the gas-phase dissociation InMe3(thf)⁻ (in loosely held pieces) → InMe2(thf) + CH3⁻, thf: tetrahydrofuran | ωB97M-V//ωB97X-D3(BJ) (remark: not checked against measurements; the ion is at best metastable; a dipole-bound anion wouldn't show in this basis) | fragmentation energy at 0 K 2.69 eV
the gas-phase dissociation ZnEt(NHMe)⁺ → ZnEt⁺ + NHMe | ωB97M-V//ωB97X-D3(BJ) (remark: not checked against measurements) | fragmentation energy at 0 K 2.38 eV
gas-phase fragmentation of precursor ion [SnCl2(NH3)]⁻ (a loose complex) to product ion [SnCl2]⁻ by neutral loss of NH3 | ωB97M-V//ωB97X-D3(BJ) (remark: not checked against measurements) | fragmentation energy at 0 K 0.26 eV
gas-phase dissociation Sn(OH)(Me-amd)⁺ → Sn(OH) + Me-amd⁺ (rearranged), Me-amd: N,N'-dimethylacetamidinato | ωB97M-V//ωB97X-D3(BJ) (remark: not checked against measurements) | fragmentation energy at 0 K 4.23 eV
the gas-phase dissociation Ir(CO)(PMe3)⁺ → Ir(CO)⁺ + PMe3 | ωB97M-V//ωB97X-D3(BJ) (remark: not checked against measurements; includes a large, rough spin-orbit shift) | fragmentation energy at 0 K 3.91 eV
fragmentation of gaseous ZrCl2Br⁺ to ZrCl2⁺ and a neutral Br atom | ωB97M-V//ωB97X-D3(BJ) (remark: not checked against measurements) | fragmentation energy at 0 K 3.88 eV
the gas-phase dissociation AlMe(iPr)⁺ → Al(iPr) + CH3⁺ | ωB97M-V//ωB97X-D3(BJ) (remark: not checked against measurements) | fragmentation energy at 0 K 5.64 eV
gas-phase reaction PtF3⁻ → PtF2⁻ + F | ωB97M-V//ωB97X-D3(BJ) (remark: not checked against measurements) | fragmentation energy at 0 K 2.98 eV
gas-phase reaction TiCl3(NH3)⁻ → TiCl2(NH3)⁻ + Cl | ωB97M-V//ωB97X-D3(BJ) (remark: not checked against measurements; a ground state's spin is unsure; spin-contaminated) | fragmentation energy at 0 K 5.53 eV
gas-phase dissociation Sn(acac)2⁻ → Sn(acac) + acac⁻, acac: acetylacetonato | ωB97M-V//ωB97X-D3(BJ) (remark: not checked against measurements) | fragmentation energy at 0 K 1.25 eV
gas-phase fragmentation pathway [CaS]⁻ → [S]⁻ + Ca | ωB97M-V//ωB97X-D3(BJ) (remark: not checked against measurements) | fragmentation energy at 0 K 2.46 eV
the gas-phase dissociation CHCl=CHCl⁻ (much stretched) → CHClCCl + H⁻, parent molecule: (Z)-1,2-dichloroethylene | ωB97M-V//ωB97X-D3(BJ) (remark: not checked against measurements) | fragmentation energy at 0 K 3.96 eV
gas-phase dissociation 4-MeOC6H4NH2⁺ → C6H6NO⁺ (SMILES Nc1ccc([O])cc1) + CH3, parent molecule: 4-methoxyaniline | ωB97M-V//ωB97X-D3(BJ) (remark: not checked against measurements) | fragmentation energy at 0 K 2.52 eV
unimolecular decomposition SiH2(NiPr2)⁻ → H⁻ + SiH(NiPr2) in vacuum | ωB97M-V//ωB97X-D3(BJ) (remark: not checked against measurements) | fragmentation energy at 0 K 2.44 eV
gas-phase dissociation CH2Ph⁺ → C7H6 (SMILES [CH]c1ccccc1) + H⁺, parent molecule: benzyl radical | ωB97M-V//ωB97X-D3(BJ) (remark: not checked against measurements; a ground state's spin is unsure) | fragmentation energy at 0 K 11.00 eV
the gas-phase dissociation IrCp(CO)(NMe3)⁺ → IrCp(CO) + NMe3⁺ | ωB97M-V//ωB97X-D3(BJ) (remark: not checked against measurements; a ground state's spin is unsure) | fragmentation energy at 0 K 3.59 eV